Computed values

When monoclinic In₂MgSe₄ (#11) (gap: HSE06, wavelength: 1550, thickness: 500) is calculated with r2SCAN with independent particles and HSE06's gap, at 1550 nm, the sub-direct-gap refractive index n(1550 nm) is 2.54 and the optical birefringence at λ = 1550 nm (provided ħω is below the direct bandgap) is 0.021.